Simulation summary

[HSE06-D3(BJ)//r2SCAN+rVV10 with a ωB97M-V cluster correction] α-cristobalite SiO2(101) with 4.9 single silanols per nm², etch step (*O)SiF3 + H2O(g) → *OH + SiF3(OH)(g) (H2O breaking the last Si-O back bond), 1.63 nm² cell (remark: not checked against measurements): reactant adsorption energy (negative if bound) = -0.54 eV, overall reaction energy (isolated reactants to isolated products) = 0.40 eV, energy change on forming the adsorbed products from the separated reactants = -0.29 eV, energy required to desorb the volatile reaction product = 0.69 eV
[HSE06-D3(BJ)//r2SCAN+rVV10] (110) face of silicon capped with chlorine atoms, reaction SiH3(g) + Cl* → SiH3Cl(g) (abstraction by a radical) at a surface Si atom, cell cross-section 1.25 nm² parallel to the surface (remark: not checked against measurements; includes the strain of a crowded layer): adsorption energy before reaction (negative if bound) = -0.20 eV, reaction energy ΔE, separated reactants → separated products = -1.03 eV, pre-desorption reaction energy, from separated reactants to adsorbed products = -1.38 eV, energy needed to release the adsorbed product into the gas phase = 0.36 eV
[r2SCAN+rVV10] Cl-covered Si(001)-2×1, reaction SiH4(g) + Cl* → H* + SiH3Cl(g) (exchange with a surface group; the two bonds swap partners) at a surface Ge atom next to Ge, 2.36 nm² cell (remark: not checked against measurements): adsorption energy before reaction (negative if bound) = -0.13 eV
[rev-vdW-DF2//r2SCAN+rVV10] amorphous InGaZnO₄ (bare surface), etch step Cl2(g) → Cl (on 1 O) + Cl (on 1 Zn) (Cl2 breaking its Cl-Cl bond), computational cell spanning 1.16 nm² in the surface plane (remark: not checked against measurements; one patch of a glass that a learned potential made): reactant adsorption energy (negative if bound) = -0.58 eV, reaction energy from separated reactants to product = -1.09 eV
[RPBE//r2SCAN+rVV10] amorphous HfO₂ with 6.7×10¹⁴ OH/cm², reaction O-H* + AlCl3 → O-AlCl2* + HCl (first ligand exchange), cell cross-section 1.19 nm² parallel to the surface (remark: not checked against measurements; a more strongly bound state lies off this path; one patch of a glass that a learned potential made): adsorption energy before reaction (negative if bound) = -1.57 eV
[RPBE//r2SCAN+rVV10] amorphous Si₃N₄ surface terminated with 4.3 NH₂ and 4.3 NH per nm², etch step (*N)2SiF2 + H2O(g) → (*N)SiF2(OH) + *NH (H2O breaking the Si-N back bond; once the site has reacted with 1 HF), fourfold-coordinated Si, initially 1.59/1.60 Å from its F neighbors and 1.72/1.73 Å from its N neighbors, 1.72 Å bond dissociates, 1.16 nm² simulation cell (remark: not checked against measurements; one patch of a glass that a learned potential made; one site of one small amorphous model; the surface is metastable, as it has a lower form): reactant adsorption energy (negative if bound) = -0.19 eV, energy change on forming the product from the separated reactants at the most favourable site identified = -1.03 eV